Simulation summary

| Crystal | System | Theory | Remark | Mass-weighted atomic displacement on charge capture or emission, ΔQ (+2/0) [amu^½ Å] |
|---|---|---|---|---|
| an O vacancy near the interface of Hf0.5Zr0.5O2/SiO2 on Si(001) | 1.7 Å into the amorphous Hf0.5Zr0.5O2 from interface 2, the first interface of SiO2 with Hf0.5Zr0.5O2, at a site bonded to 3 Hf | HSE06 | one site in one model; not converged with the cell's size; a lower structure may be missing; this method missed its lab check; includes rebonding | 12.6 |